First-principles data

When FeOF in Pnma is calculated with r2SCAN+U, the effective mass of electrons is 8.70 mₑ.